When valence-band holes in cubic cesium silver antimony chloride is calculated with r²SCAN+SOC, the Seebeck coefficient at 300 K and a carrier concentration of 1e+18 cm⁻³ is 514 uV/K, the Seebeck coefficient at 300 K and a carrier concentration of 1e+19 cm⁻³ is 318 uV/K, the Seebeck coefficient at 300 K and a carrier concentration of 1e+20 cm⁻³ is 146 uV/K and the Seebeck coefficient at 300 K and a carrier concentration of 1e+21 cm⁻³ is 31 uV/K.
When n-type carriers in Ba3Cd2Sb4 (space group #12) is calculated with HSE06+SOC, the Seebeck coefficient at 300 K and a carrier concentration of 1e+18 cm⁻³ is -23 uV/K, the Seebeck coefficient at 300 K and a carrier concentration of 1e+19 cm⁻³ is -28 uV/K, the Seebeck coefficient at 300 K and a carrier concentration of 1e+20 cm⁻³ is -49 uV/K and the Seebeck coefficient at 300 K and a carrier concentration of 1e+21 cm⁻³ is -8 uV/K.
We ran HSE06+SOC on valence-band holes in Tl2HgSiSe4 (space group #121) and found that its Seebeck coefficient at 300 K and a carrier concentration of 1e+18 cm⁻³ is 493 uV/K, its Seebeck coefficient at 300 K and a carrier concentration of 1e+19 cm⁻³ is 296 uV/K, its Seebeck coefficient at 300 K and a carrier concentration of 1e+20 cm⁻³ is 114 uV/K and its Seebeck coefficient at 300 K and a carrier concentration of 1e+21 cm⁻³ is 24 uV/K.
We ran r²SCAN+SOC on n-type carriers in Sr2SnS4 (space group #40) and found that its Seebeck coefficient at 300 K and a carrier concentration of 1e+18 cm⁻³ is -411 uV/K, its Seebeck coefficient at 300 K and a carrier concentration of 1e+19 cm⁻³ is -221 uV/K, its Seebeck coefficient at 300 K and a carrier concentration of 1e+20 cm⁻³ is -75 uV/K and its Seebeck coefficient at 300 K and a carrier concentration of 1e+21 cm⁻³ is -42 uV/K.